Relaxed structures from a DFT study of an ordered monolayer of the thiol C11H24OS (R-SH → RS* + ½ H2, R = 11-hydroxyundecyl) on bare Al(111)

They can include metastable forms, forms that only their symmetry keeps from distorting, and reference structures, such as a clean host or a free molecule. Many lattices were held, and may come from another functional. Learned potentials proposed many of the starting structures, and made any amorphous part.

A slab (12 Al, 11 C, 23 H, 1 O and 1 S atoms), relaxed in rev-vdW-DF2 with the first 6 atoms held:
48
Lattice="-4.2304 -2.4424 0 0 -4.8848 0 0 0 42" pbc="T T F"
Al -2.82 -3.257 1
Al 0 -3.257 1
Al -1.41 -0.814 1
Al -1.41 -4.071 3.303
Al -2.82 -1.628 3.303
Al 0 -1.628 3.303
Al -4.225 -2.472 5.661
Al -1.436 -2.419 5.662
Al -2.779 -4.86 5.931
Al -0.197 -3.369 7.91
Al -3.035 -3.35 8.342
Al -1.579 -0.955 8.341
S -2.164 -4.514 10.319
H -3.723 -6.316 10.723
C -3.415 -5.436 11.311
H -0.071 -2.347 11.422
H -1.901 -1.533 12.493
C -2.849 -5.87 12.658
H -4.045 -2.776 12.789
H -2.597 -4.983 13.268
C -3.823 -6.775 13.413
H -0.559 -3.806 13.541
H -2.327 -2.85 14.648
C -3.303 -2.342 14.777
H -0.232 -1.72 14.87
H -3.098 -6.341 15.409
C -0.035 -0.835 15.505
H -1.013 -5.215 15.624
H -2.78 -4.234 16.755
C -3.763 -3.736 16.873
H -0.686 -3.12 16.938
H -3.574 -2.852 17.512
C -0.495 -2.241 17.584
H -1.476 -1.741 17.705
H -3.247 -5.661 18.822
C -4.225 -5.157 18.947
H -1.159 -4.532 18.989
H -4.03 -4.282 19.596
C -0.962 -3.665 19.649
H -1.938 -3.16 19.781
H -3.714 -2.238 20.868
C -0.452 -4.164 21.003
H -1.679 -1.062 20.976
C -1.42 -5.131 21.67
H -0.266 -3.305 21.675
H -2.361 -4.612 21.941
O -0.856 -0.904 22.819
H -0.592 -5.103 23.461

A slab (12 Al, 11 C, 23 H, 1 O and 1 S atoms), relaxed in rev-vdW-DF2 with the first 6 atoms held:
48
Lattice="-4.2304 -2.4424 0 0 -4.8848 0 0 0 42" pbc="T T F"
Al -2.82 -3.257 1
Al 0 -3.257 1
Al -1.41 -0.814 1
Al -1.41 -4.071 3.303
Al -2.82 -1.628 3.303
Al 0 -1.628 3.303
Al -4.19 -2.461 5.631
Al -1.412 -2.385 5.627
Al -2.758 -4.84 6.048
Al -0.411 -3.484 7.873
Al -3.262 -3.446 8.429
Al -1.789 -1.075 8.423
S -2.692 -4.82 10.385
H -1.125 -3.001 10.696
C -1.42 -3.867 11.313
H -0.528 -4.506 11.428
H -2.913 -2.857 12.498
C -1.962 -3.4 12.658
H -0.774 -1.601 12.742
H -2.203 -4.274 13.292
C -0.979 -2.48 13.381
H -0.007 -2.998 13.5
H -2.465 -1.518 14.625
C -1.484 -2.019 14.747
H -0.334 -5.074 14.823
H -1.676 -2.901 15.388
C -0.522 -1.074 15.462
H -3.771 -4.015 15.58
H -2.008 -5.002 16.711
C -1.026 -0.615 16.83
H -4.107 -6.112 16.915
H -1.216 -1.5 17.467
C -0.068 -4.555 17.551
H -3.316 -2.611 17.673
H -1.561 -3.601 18.791
C -0.581 -4.101 18.917
H -3.659 -4.718 19.006
C -3.857 -5.6 19.645
H -0.776 -4.987 19.551
H -2.879 -6.101 19.777
H -1.127 -2.175 20.861
H -3.151 -3.371 21.034
C -0.162 -2.698 21.002
H -0.364 -3.571 21.648
C -3.445 -4.195 21.716
H -2.522 -4.725 22.021
O -4.13 -3.663 22.867
H -3.49 -3.153 23.397

A slab (12 Al, 11 C, 23 H, 1 O and 1 S atoms), relaxed in rev-vdW-DF2 with the first 6 atoms held:
48
Lattice="-4.2304 -2.4424 0 0 -4.8848 0 0 0 42" pbc="T T F"
Al -2.82 -3.257 1
Al 0 -3.257 1
Al -1.41 -0.814 1
Al -1.41 -4.071 3.303
Al -2.82 -1.628 3.303
Al 0 -1.628 3.303
Al -1.391 -2.473 5.679
Al -4.191 -2.437 5.679
Al -2.84 -4.87 5.854
Al -1.302 -0.871 7.923
Al -4.128 -5.799 8.26
Al -2.674 -3.292 8.259
S -3.693 -4.386 10.195
H -1.768 -5.625 11.07
C -2.634 -5.122 11.529
H -3.748 -6.952 11.746
H -2.267 -4.269 12.126
C -3.481 -6.074 12.363
H -0.206 -3.135 12.617
H -1.844 -2.136 13.437
C -2.811 -1.647 13.661
H -3.919 -3.496 13.828
H -2.568 -5.652 14.286
C -3.708 -2.603 14.446
H -0.46 -4.559 14.608
H -2.164 -3.535 15.65
C -3.144 -3.04 15.797
H -0.047 -2.435 15.928
H -2.939 -2.148 16.419
C -4.083 -3.981 16.549
H -0.836 -1.044 16.673
H -2.581 -4.914 17.801
C -3.563 -4.417 17.919
H -0.474 -3.806 18.029
H -3.372 -3.521 18.541
C -0.289 -2.91 18.653
H -1.273 -2.413 18.761
H -3.036 -6.284 19.928
C -4.019 -5.787 20.031
H -0.953 -5.174 20.118
H -3.843 -4.895 20.659
C -0.762 -4.281 20.742
H -1.735 -3.775 20.875
H -3.523 -2.824 21.994
C -0.258 -4.734 22.098
O -1.255 -5.608 22.676
H -0.083 -3.857 22.752
H -0.874 -1.134 23.473

A slab (28 Al, 22 C, 46 H, 2 O and 2 S atoms), relaxed in rev-vdW-DF2 with the first 14 atoms held:
100
Lattice="-9.8709 -2.4424 0 0 -4.8848 0 0 0 42" pbc="T T F"
Al -7.051 -5.699 1
Al -4.23 -5.699 1
Al -8.461 -3.257 1
Al -5.641 -3.257 1
Al -2.82 -3.257 1
Al 0 -3.257 1
Al -1.41 -0.814 1
Al -8.461 -6.513 3.303
Al -7.051 -4.071 3.303
Al -4.23 -4.071 3.303
Al -1.41 -4.071 3.303
Al -5.641 -1.628 3.303
Al -2.82 -1.628 3.303
Al 0 -1.628 3.303
Al -2.849 -4.907 5.6
Al -9.85 -2.452 5.6
Al -7.047 -2.492 5.62
Al -4.257 -2.451 5.62
Al -1.386 -2.473 5.599
Al -8.487 -4.891 5.738
Al -5.607 -4.886 5.743
Al -1.449 -0.812 7.841
Al -7.037 -5.891 7.907
Al -2.796 -3.254 7.895
Al -4.224 -5.811 8.203
Al -8.445 -3.351 8.198
Al -0.01 -3.347 8.164
Al -5.64 -3.398 8.273
S -9.087 -4.656 10.183
S -4.608 -4.589 10.254
H -1.111 -0.692 10.469
H -6.494 -6.075 10.61
H -2.059 -2.84 11.238
C -0.513 -1.328 11.15
C -5.733 -5.637 11.283
H -5.112 -1.584 11.661
H -9.828 -3.093 11.824
C -1.403 -2.283 11.936
H -6.987 -4.036 11.996
C -6.408 -4.879 12.416
H -0.776 -3.039 12.446
H -8.026 -6.307 12.487
H -2.866 -0.772 12.468
C -2.244 -1.536 12.974
H -5.649 -4.443 13.091
H -3.849 -2.977 13.133
C -7.342 -5.807 13.201
H -6.748 -1.728 13.676
H -1.566 -0.979 13.652
H -8.778 -4.294 13.782
C -3.131 -2.465 13.803
H -2.509 -3.268 14.247
C -8.168 -5.084 14.265
H -9.762 -6.548 14.362
H -4.496 -5.809 14.477
C -3.886 -1.737 14.915
H -7.49 -4.556 14.964
C -9.078 -6.021 15.059
H -5.506 -3.163 15.072
H -8.466 -6.813 15.532
H -3.157 -1.238 15.585
C -4.784 -2.656 15.743
H -0.648 -2.076 15.662
C -0.028 -2.864 16.133
H -4.173 -3.463 16.191
H -1.624 -4.32 16.256
H -6.157 -5.997 16.396
H -9.211 -4.776 16.821
C -5.553 -1.926 16.845
C -0.922 -3.803 16.941
H -7.189 -3.333 16.967
H -0.302 -4.601 17.394
H -4.835 -1.427 17.526
H -2.34 -2.299 17.586
C -6.465 -2.85 17.653
C -1.716 -3.094 18.039
H -3.298 -4.563 18.149
H -5.866 -3.674 18.085
H -7.79 -6.168 18.34
H -1.021 -2.576 18.728
C -2.607 -4.043 18.842
H -8.923 -3.493 18.79
C -7.23 -2.137 18.769
H -1.984 -4.834 19.303
C -8.197 -3.063 19.506
H -4.025 -2.523 19.467
H -6.51 -1.709 19.492
H -5 -4.801 19.943
H -7.643 -3.912 19.947
C -3.419 -3.327 19.923
H -9.504 -6.36 20.191
H -2.739 -2.837 20.645
C -8.967 -2.352 20.602
C -4.348 -4.27 20.666
H -3.766 -5.039 21.211
O -0.032 -0.851 21.172
H -8.269 -6.869 21.38
O -5.147 -3.494 21.581
H -0.556 -0.388 21.851
H -5.705 -4.107 22.093

A slab (28 Al, 22 C, 46 H, 2 O and 2 S atoms), relaxed in rev-vdW-DF2 with the first 14 atoms held:
100
Lattice="-9.8709 -2.4424 0 0 -4.8848 0 0 0 42" pbc="T T F"
Al -7.051 -5.699 1
Al -4.23 -5.699 1
Al -8.461 -3.257 1
Al -5.641 -3.257 1
Al -2.82 -3.257 1
Al 0 -3.257 1
Al -1.41 -0.814 1
Al -8.461 -6.513 3.303
Al -7.051 -4.071 3.303
Al -4.23 -4.071 3.303
Al -1.41 -4.071 3.303
Al -5.641 -1.628 3.303
Al -2.82 -1.628 3.303
Al 0 -1.628 3.303
Al -8.493 -4.909 5.574
Al -5.622 -4.905 5.593
Al -2.812 -4.934 5.649
Al -7.017 -2.464 5.615
Al -0.032 -0.012 5.603
Al -4.243 -2.451 5.714
Al -1.383 -2.447 5.785
Al -8.478 -3.266 7.838
Al -7.136 -5.68 7.864
Al -2.847 -3.432 7.952
Al -5.663 -3.358 8.076
Al -4.199 -5.803 8.198
Al -0.035 -3.396 8.206
Al -1.431 -0.949 8.33
S -5.623 -1.959 10.034
S -0.343 -2.127 10.248
H -2.302 -3.496 10.602
H -4.572 -3.849 11.143
C -1.626 -2.95 11.286
H -7.059 -4.081 11.492
C -5.183 -3.005 11.507
H -0.444 -4.678 11.837
H -2.211 -2.143 11.757
C -6.446 -3.497 12.204
H -4.566 -2.384 12.178
C -1.055 -3.901 12.333
H -2.859 -5.091 12.421
H -7.062 -2.629 12.509
H -0.381 -3.354 13.017
H -5.513 -5.23 13.101
C -2.196 -4.549 13.126
C -6.105 -4.353 13.425
H -7.986 -5.415 13.516
H -2.827 -3.756 13.571
H -1.12 -1.423 13.809
H -5.448 -3.778 14.108
C -7.336 -4.829 14.195
C -1.748 -0.616 14.234
H -3.591 -1.755 14.276
H -7.935 -3.952 14.512
H -1.099 -4.958 14.947
C -2.934 -1.22 14.991
H -6.392 -1.671 15.1
C -6.979 -5.672 15.419
H -3.554 -5.286 15.405
H -8.865 -6.717 15.541
H -1.928 -3 15.706
H -6.309 -5.089 16.083
C -2.533 -2.169 16.117
C -8.201 -6.133 16.21
H -4.404 -3.264 16.194
H -8.791 -5.248 16.523
H -1.866 -1.636 16.823
C -3.723 -2.738 16.893
H -7.282 -2.982 17.133
H -4.316 -1.906 17.319
C -7.867 -2.093 17.441
H -9.776 -3.093 17.488
H -2.732 -4.536 17.561
C -3.295 -3.692 18.006
H -7.208 -6.402 18.12
H -5.182 -4.747 18.21
C -9.122 -2.536 18.188
H -9.703 -6.527 18.488
H -2.577 -3.177 18.673
C -4.438 -4.244 18.86
H -8.296 -4.308 19.128
H -0.942 -1.907 19.327
C -8.871 -3.408 19.421
H -4.964 -3.414 19.365
H -3.4 -1.177 19.388
C -3.912 -5.229 19.904
H -8.236 -2.862 20.145
C -0.322 -1.376 20.072
H -5.814 -6.219 20.219
H -0.891 -0.473 20.36
H -3.151 -4.718 20.522
C -4.975 -5.813 20.82
H -9.471 -5.624 21.027
C -0.172 -2.269 21.287
H -5.387 -5.019 21.473
O -4.472 -2.008 21.623
H -3.492 -1.993 21.604
O -1.5 -2.63 21.734
H -9.496 -4.187 22.094
H -1.43 -3.184 22.532

A slab (28 Al, 22 C, 46 H, 2 O and 2 S atoms), relaxed in rev-vdW-DF2 with the first 14 atoms held:
100
Lattice="-9.8709 -2.4424 0 0 -4.8848 0 0 0 42" pbc="T T F"
Al -7.051 -5.699 1
Al -4.23 -5.699 1
Al -8.461 -3.257 1
Al -5.641 -3.257 1
Al -2.82 -3.257 1
Al 0 -3.257 1
Al -1.41 -0.814 1
Al -8.461 -6.513 3.303
Al -7.051 -4.071 3.303
Al -4.23 -4.071 3.303
Al -1.41 -4.071 3.303
Al -5.641 -1.628 3.303
Al -2.82 -1.628 3.303
Al 0 -1.628 3.303
Al -8.475 -4.922 5.615
Al -5.702 -4.881 5.609
Al -2.814 -4.914 5.589
Al -0.029 -4.882 5.623
Al -4.274 -2.464 5.566
Al -1.383 -2.428 5.716
Al -7.04 -2.429 5.766
Al -2.919 -3.329 7.837
Al -4.26 -5.722 7.858
Al -8.545 -3.31 7.907
Al -7.142 -5.719 8.222
Al -5.733 -3.326 8.185
Al -1.49 -0.843 8.215
Al -0.109 -3.308 8.271
S -6.115 -1.876 10.17
H -2.965 -3.05 10.257
S -0.795 -1.961 10.278
H -8.417 -6.787 10.939
C -2.347 -2.583 11.051
H -7.858 -4.271 11.315
C -7.455 -2.156 11.421
H -2.909 -1.7 11.398
H -3.985 -4.651 11.827
H -1.49 -4.416 11.806
C -7.527 -3.532 12.064
H -7.248 -6.278 12.187
C -2.128 -3.587 12.171
H -6.527 -3.847 12.416
C -3.47 -4.139 12.664
H -4.131 -3.297 12.947
H -9.49 -3.103 12.861
H -1.584 -3.112 13.009
C -8.516 -3.473 13.237
H -9.178 -5.53 13.273
H -5.147 -1.328 13.479
H -2.643 -1.035 13.578
C -3.33 -5.093 13.847
C -8.746 -4.791 13.971
H -8.161 -2.718 13.962
C -4.662 -5.676 14.319
H -7.775 -5.21 14.303
H -5.349 -4.849 14.587
H -2.844 -4.564 14.691
H -0.757 -1.744 14.857
C -9.666 -4.631 15.184
H -0.562 -4.209 15.235
H -6.305 -2.897 15.219
H -3.812 -2.551 15.244
C -4.503 -1.728 15.513
H -9.223 -3.898 15.882
C -0.076 -3.494 15.926
C -5.813 -2.322 16.028
H -8.987 -6.41 16.216
H -6.513 -6.388 16.286
H -4.006 -1.181 16.338
H -1.871 -2.766 16.89
H -7.35 -4.484 17.049
H -4.887 -4.023 16.986
H -1.9 -5.242 17.108
C -0.949 -3.312 17.169
C -5.601 -3.216 17.246
C -1.337 -4.629 17.838
C -6.873 -3.844 17.815
H -0.425 -2.662 17.894
H -5.107 -2.632 18.046
H -7.609 -3.053 18.055
H -0.424 -0.327 18.071
H -5.798 -5.425 18.815
H -3.489 -1.25 18.76
H -8.234 -6.037 18.916
H -2.973 -3.721 18.935
C -6.56 -4.664 19.066
C -2.175 -4.464 19.11
C -2.817 -0.89 19.562
C -7.759 -5.378 19.664
H -2.047 -1.671 19.687
H -6.113 -4.002 19.829
H -1.545 -4.047 19.92
H -8.523 -4.659 20.01
O -7.359 -6.244 20.76
H -4.247 -4.743 20.832
C -3.631 -5.659 20.85
H -5.385 -1.719 20.875
O -4.447 -1.943 21.063
H -7.428 -5.738 21.59
H -2.951 -5.566 21.717

A slab (16 Al, 11 C, 23 H, 1 O and 1 S atoms), relaxed in rev-vdW-DF2 with the first 8 atoms held:
52
Lattice="2.8203 4.8848 0 -2.8203 4.8848 0 0 0 42" pbc="T T F"
Al 0 1.628 1
Al -1.41 4.071 1
Al 1.41 4.071 1
Al 0 6.513 1
Al 0 3.257 3.303
Al -1.41 5.699 3.303
Al 1.41 5.699 3.303
Al 0 8.141 3.303
Al 1.386 2.413 5.652
Al -0.033 4.872 5.651
Al 2.813 4.874 5.651
Al -1.389 2.448 5.771
Al 1.442 4.077 7.936
Al -0.074 6.458 7.964
Al -0.027 1.588 8.284
Al -1.448 4.056 8.285
S -0.469 2.955 10.249
H 0.157 6.903 10.75
H 1.723 5.005 11.12
C 1.082 7.054 11.341
C 1.578 5.741 11.935
H 0.861 7.795 12.129
H -0.251 1.011 12.402
H -0.389 5.033 12.489
H 1.182 3.108 12.773
C 0.599 5.179 12.969
C 1.068 3.858 13.58
H 0.447 5.925 13.774
H 2.076 3.996 14.021
H -0.89 3.185 14.217
H 0.683 1.233 14.479
C 0.12 3.319 14.654
C 0.58 1.999 15.273
H 0.004 4.078 15.453
H -1.224 7.015 15.698
H 1.446 6.232 15.934
H 0.203 9.165 16.19
C -0.36 1.478 16.361
C -2.721 5.044 16.985
H -0.464 2.246 17.152
H -1.711 5.173 17.422
H 0.952 4.422 17.645
H -0.337 7.308 17.821
C 1.972 4.519 18.066
C -0.402 8.054 18.633
H 1.888 5.262 18.881
H 0.613 8.142 19.063
H 0.444 2.572 19.287
C 1.473 2.638 19.694
O -0.883 6.218 20.098
H 1.444 3.326 20.563
H -1.528 5.842 20.724

A slab (16 Al, 11 C, 23 H, 1 O and 1 S atoms), relaxed in rev-vdW-DF2 with the first 8 atoms held:
52
Lattice="-5.6405 0 0 0 -4.8848 0 0 0 42" pbc="T T F"
Al -2.82 -3.257 1
Al 0 -3.257 1
Al -4.23 -0.814 1
Al -1.41 -0.814 1
Al -4.23 -4.071 3.303
Al -1.41 -4.071 3.303
Al -2.82 -1.628 3.303
Al 0 -1.628 3.303
Al -1.404 -2.458 5.642
Al -2.843 -0.019 5.627
Al -4.275 -2.44 5.652
Al -5.612 -4.867 5.8
Al -2.832 -3.279 7.897
Al -1.494 -0.872 7.94
Al -0.046 -3.286 8.22
Al -4.302 -0.875 8.198
S -4.755 -4.389 10.189
H -1.089 -0.832 10.734
H -1.788 -3.342 11.042
C -0.454 -0.129 11.304
C -1.271 -3.862 11.873
H -5.584 -0.701 12.099
H -0.592 -3.121 12.334
H -2.968 -0.194 12.437
H -3.661 -2.675 12.59
C -2.305 -4.324 12.901
C -3.144 -3.166 13.44
H -1.791 -4.832 13.741
H -2.474 -2.4 13.877
H -4.851 -4.352 14.05
H -5.516 -1.921 14.209
C -4.172 -3.594 14.486
C -4.994 -2.433 15.043
H -3.65 -4.104 15.321
H -4.312 -1.677 15.476
H -1.065 -3.606 15.656
H -1.719 -1.183 15.797
C -0.381 -2.855 16.094
C -1.197 -1.683 16.638
H -5.507 -3.369 16.93
H -0.52 -0.923 17.069
H -2.899 -2.865 17.268
H -3.58 -0.438 17.321
C -2.23 -2.092 17.689
C -3.068 -0.91 18.18
H -1.714 -2.571 18.544
H -2.412 -0.135 18.615
H -4.768 -2.106 18.793
C -4.12 -1.307 19.198
O -4.899 -0.129 19.508
H -3.641 -1.704 20.115
H -5.624 -0.388 20.105

A slab (16 Al, 11 C, 23 H, 1 O and 1 S atoms), relaxed in rev-vdW-DF2 with the first 8 atoms held:
52
Lattice="2.8203 4.8848 0 -2.8203 4.8848 0 0 0 42" pbc="T T F"
Al 0 1.628 1
Al -1.41 4.071 1
Al 1.41 4.071 1
Al 0 6.513 1
Al 0 3.257 3.303
Al -1.41 5.699 3.303
Al 1.41 5.699 3.303
Al 0 8.141 3.303
Al -0.016 0.041 5.653
Al -1.411 2.46 5.658
Al 0.011 4.928 5.652
Al -1.411 7.313 5.784
Al -1.417 4.082 7.917
Al 1.403 4.205 7.987
Al -0.026 1.69 8.303
Al 0.001 6.572 8.307
S -1.422 6.817 10.286
H -1.738 4.432 10.716
H 0.686 4.808 11.139
C -1.409 5.292 11.331
C -0.035 5.049 11.944
H -2.173 5.462 12.109
H 0.326 5.981 12.42
H -0.413 2.989 12.496
H -0.784 8.274 12.791
C -0.05 3.919 12.977
C 1.328 3.671 13.594
H -0.776 4.16 13.778
H 1.708 4.62 14.025
H 0.941 1.644 14.256
H 0.597 6.938 14.495
C 1.327 2.594 14.679
C -0.114 7.234 15.291
H 0.615 2.878 15.478
H 0.275 8.187 15.702
H -0.508 5.219 15.978
H 1.971 5.627 16.19
C -0.113 6.17 16.39
C 1.27 5.922 16.995
H -0.82 6.468 17.188
H 1.665 6.868 17.417
H 0.849 3.909 17.677
H -2.288 4.28 17.801
C 1.277 4.847 18.083
C -0.139 9.46 18.627
H 0.602 5.145 18.909
H 0.284 0.616 19.06
H -0.563 7.437 19.265
C -0.114 8.363 19.676
O -1.561 3.246 20.052
H 2.107 3.777 20.559
H 1.285 7.394 20.688
